* CsCdP (P-6m2): RPA@r²SCAN formation energy from the elements -0.43 eV/atom
* Ta$_{4}$Rh$_{3}$Au (No. 139): DFT-PBEsol formation energy from the elements -0.38 eV/atom
* TiNbC$_{2}$ (No. 160): PBEsol+SOC (remark: doubtful: it includes the strain energy of another functional's geometry) formation energy from the elements -0.57 eV/atom
* BaAu2SnTe2Se2 (C2): DFT-PBEsol (remark: doubtful: it relaxed to a cell whose proportions differ from the given one's by over 8%) formation energy from the elements -0.58 eV/atom
* CoAl (cobalt aluminide) (No. 198): RPA@r²SCAN formation energy from the elements -0.34 eV/atom; vs lab value: CoAl (Pm-3m): formation enthalpy -108 kJ/mol
* ordered Cd$_{0.4}$Zn$_{0.6}$O (No. 44): SOGGA formation energy from the elements -1.22 eV/atom
* W2AgRh (Pmm2): DFT-PBEsol formation energy from the elements 0.27 eV/atom
* Mg2Ni3In (R-3m): DFT-r2SCAN formation energy from the elements -0.13 eV/atom
* MgPbTi$_{2}$O$_{6}$ (No. 25): DFT-PBEsol formation energy from the elements -2.60 eV/atom
* YAg$_{5}$Sb (No. 123): DFT-HSE06 (remark: doubtful: it relaxed to a cell whose proportions differ from the given one's by over 8%) formation energy from the elements 0.01 eV/atom
* Zn$_{2}$HgTe$_{3}$ (No. 24): r²SCAN+SOC formation energy from the elements -0.30 eV/atom
* InNbO4 (Cmmm): DFT-HSE06 formation energy from the elements -2.33 eV/atom
* In$_{3}$Ge (No. 139): DFT-HSE06 (remark: doubtful: it relaxed to a cell whose proportions differ from the given one's by over 8%) formation energy from the elements 0.15 eV/atom
* HfWZn$_{4}$ (No. 216): DFT (LDA) formation energy from the elements -0.12 eV/atom
* Ru4Zr3Ge (Im-3m): DFT-PBEsol formation energy from the elements -0.61 eV/atom
* Sn5SSe4 (I4/mmm): DFT-HSE06 formation energy from the elements -0.38 eV/atom